DFT results

1. ZrMo4 (#87): PBEsol V/N 16.3 Å³ per atom
2. Zr5C4 (#166): r2SCAN V/N 14.6 Å³ per atom